Simulation summary

Calculations on CH3 adsorbed on bare Rh(111) (coverage 1.01 per nm², intact) with r²SCAN+rVV10 yield a min. d(C–Rh), adsorbate C to surface Rh of 2.23 Å and a largest C-H bond length change upon adsorption of 0.038 Å.
With rev-vdW-DF2//r²SCAN+rVV10, we obtain for the reaction acetone → C3H5O* + H* (by C-H scission) on clean (110) facet of W (cell footprint 1.13 nm²) (remark: not checked against measurements) a reaction energy from the separated reactants to the adsorbed products, with the surface annealed of -2.45 eV.
With r²SCAN+rVV10, we obtain for NEtMe2 adsorbed on bare Cu(111) (coverage 1.14 per nm², intact) a min. d(N–Cu), adsorbate N to surface Cu of 2.23 Å and a largest C-N bond length change upon adsorption of 0.030 Å.
Calculations on the [Pb(H2O)6]2+ cation in aqueous media (distorted pentagonal pyramidal, singlet) with ωB97M-V/SMD//B3LYP-D4 with no outer waters yield a minimum Pb–water Wiberg bond order of 0.15 and a largest Pb–water Wiberg bond order of 0.26.